Computed values

KHI₂ (Pmmn) was studied in r²SCANh, where its E_f equals -0.85 eV/atom.

V₂Ir₂Ge₉ (Imm2) was studied in DFT-r2SCAN, where its G equals 55 GPa and its Young's modulus E equals 140 GPa.

Cs₂Te₂ (Pbam) was studied in DFT-HSE06, where its calculated minimum vertical gap between the valence and conduction bands equals 1.92 eV.

Li₂Mg₁₂ScAlO₁₆ (P4/mmm) was studied in r²SCAN+rVV10, where its G equals 126 GPa and its Young's modulus E equals 301 GPa.